* BaSr2Tl4O9 [R32]: PBEsol average volume per atom 16.2 Å3/atom
* Z-phase TaCrN [P4/nmm]: HSE06 (remark: without LO-TO splitting) highest phonon wavenumber at q = 0 (without LO–TO splitting) 612 cm^-1
* Ca4AgAs [P2/m]: optB88-vdW+U average DOS within approximately ±0.2 eV of the Fermi level 0.591 states/eV per atom
* BaZrV<sub>2</sub>O<sub>8</sub> (barium zirconium vanadium oxide) [P-3m1]: HSE06 mass per unit volume 3.793 g/cc, average nearest-neighbour interatomic distance 1.815 Å, length of lattice vector a 5.625 Å, c-axis lattice parameter 7.325 Å, average Zr-site bond length (6 nearest neighbors) 2.075 Å
* SrMg<sub>2</sub>H<sub>6</sub> (strontium magnesium hydride) [P4/mmm], at a pressure of 12 GPa: MS2 average volume per atom 10.4 Å3/atom
* LaPtSb (lanthanum platinum antimonide) [F-43m]: PBEsol calculated minimum direct band gap 0.281 eV
* RbBrF<sub>2</sub> [P6<sub>3</sub>/mmc], -1% biaxial strain parallel to (0001): HSE06 out-of-plane strain normal to (0001) 0.973 %
* WV2S6 [R-3]: rVV10 average DOS within approximately ±0.2 eV of the Fermi level 0.666 states/eV per atom, G<sub>Hill</sub> 31.15 GPa, Hill-averaged Young's modulus 77.39 GPa, c<sub>11</sub> 161.2 GPa, c<sub>12</sub> 26.42 GPa, c<sub>13</sub> 22.11 GPa
* HFeO<sub>2</sub> [P1]: rVV10 calculated band-gap energy 0.33 eV
* Pb<sub>3</sub>SnSe<sub>4</sub> (lead tin selenide) [R-3m]: GFN1-xTB (tight binding) (remark: without LO-TO splitting) highest phonon wavenumber at q = 0 (without LO–TO splitting) 202 cm^-1
* ZrSiGe<sub>2</sub>O<sub>8</sub> [Immm], at a pressure of 5 GPa: PET-OMat-S (machine-learned potential) (remark: without LO-TO splitting) highest phonon wavenumber at q = 0 (without LO–TO splitting) 863 cm^-1
* RbScGeBr<sub>5</sub>Cl [P1]: r2SCAN calculated band-gap energy 3.08 eV